Crystal, Symmetry, Case, Theory, Remark, E_surf [J m⁻²]
Sc₄PdIn₃, #123, "(110) face, 7.0 Å thick film", r2SCAN+D3(BJ), doubtful: it includes the strain energy of another functional's geometry, 1.36